Calculated properties

Compound, Method, Remark, Result
single Mg atom adsorbed at a close-packed step of Al(100), transition-state theory on PBEsol with r2SCAN+rVV10's prefactor, the same calculation in r2SCAN+rVV10 missed its lab check on barriers, hop frequency per pathway along the bottom of the step at 25 °C 2.5e+09 s⁻¹; hop frequency per pathway along the bottom of the step at 100 °C 1.1e+10 s⁻¹; hop frequency per pathway along the bottom of the step at 250 °C 6.3e+10 s⁻¹; hop frequency per pathway along the bottom of the step at 400 °C 1.6e+11 s⁻¹
"single Ir adatom at an Sb-substituted B-type step of Ir(111), with every second edge atom replaced by Sb", transition-state theory on r2SCAN+rVV10, "this method missed its lab check on barriers; the search for paths was incomplete; the adatom is metastable, as it's lower once it enters or rearranges the surface; a saddle lies slightly off the traced path; the added element's arrangement is assumed", hop frequency per pathway along the bottom of the step at 25 °C 0.0044 s⁻¹